DFT results

Task: estimate the r2SCAN meta-GGA result for a Ga atom (neighbours O at 1.86, 1.87 and 1.94 Å; H at 2.19 Å; nearest metal Zn at 2.72 Å; 1.88 Å from the defect) with the most spin in its sphere at an O vacancy holding one H (charge 0; as H on metal; the missing O was bonded to 2 In and 1 Ga; nearest metals Zn at 1.7 Å, Ga at 1.9 Å, In at 2.4 Å, In at 2.5 Å and In at 3.8 Å) in amorphous In-Ga-Zn oxide (In:Ga:Zn = 1:2:1) (remark: a learned potential made the glass; it may ionize in a larger cell; this form is never the stable one in HSE06).
Answer: net s spin on the atom (in its PAW sphere) 0.126 electrons, net p spin on the atom (in its PAW sphere) 0.089 electrons and net d spin on the atom (in its PAW sphere) 0.003 electrons

Task: estimate the r2SCAN ΔSCF on r2SCAN+rVV10 geometries result for a C atom (in C4H10O3P; bonded to 2 H and 2 C; C-C 1.52 to 1.53 Å) of reacted BuPO3H2 (split into C4H10O3P (on Si) and H (on O)) on dehydrated amorphous SiO2 with strained, exposed Si sites and 1.4 free OH/nm² (surface coverage 0.69 nm⁻²) (remark: not checked against measurements; one small patch, and a learned potential made the glass; the surface is metastable, as it has a lower form; other products may be lower).
Answer: core-level C 1s binding-energy shift (relative to C bonded to 2 H and 2 C in gaseous BuPO3H2, 1.52 and 1.53 Å from its heavy neighbours) 0.10 eV, initial-state part of the C 1s shift (relative to C bonded to 2 H and 2 C in gaseous BuPO3H2, 1.52 and 1.53 Å from its heavy neighbours) 0.74 eV and final-state (screening) part of the C 1s shift (relative to C bonded to 2 H and 2 C in gaseous BuPO3H2, 1.52 and 1.53 Å from its heavy neighbours) -0.64 eV

Task: estimate the transition-state theory on optB88-vdW//r2SCAN+rVV10 (no better than guessing on published processes) result for the initial uptake of tetrakis(tert-butoxo)hafnium after the inhibitor acetylacetone (enol) (100 Pa; a layer with a one-molecule gap in each cell wherever it stays) on bare Cu(111) versus amorphous HfO2 with 6.7 OH per nm² (precursor at 10 Pa) (remark: r2SCAN+rVV10 missed its lab check on sticking probabilities; first steps on ideal surfaces, not a film's selectivity; one patch of a glass that a learned potential made; this approach missed its lab check on selectivity; uptake on Cu(111) may be too high; uptake on HfO2 is rough).
Answer: log10 of the uptake rate on Cu(111) over that on HfO2 (150 °C) 18.4

Task: estimate the transition-state theory on ωB97M-V//r2SCAN+rVV10 result for the reaction Si-H* + Hf(MeCp)2Me(OMe) → Si-Hf(MeCp)2Me* + MeOH (Hf(MeCp)2Me(OMe) = methoxo(methyl)bis(methylcyclopentadienyl)hafnium) on 2×1-reconstructed Si(100) with both atoms of each dimer terminated by one H apiece (in-plane cell area 1.18 nm², pressure of the gas 10 Pa) (remark: r2SCAN+rVV10 missed its lab check on sticking probabilities; a lower path may exist; the saddle may be that of another motion; with estimated vibrations).
Answer: log10 of the net rate per site in s⁻¹, ignoring competing reactions (150 °C) -12.7, log10 of the net rate per site in s⁻¹, ignoring competing reactions (250 °C) -10.9, log10 of the net rate per site in s⁻¹, ignoring competing reactions (350 °C) -9.7 and log10 of the net rate per site in s⁻¹, ignoring competing reactions (450 °C) -8.8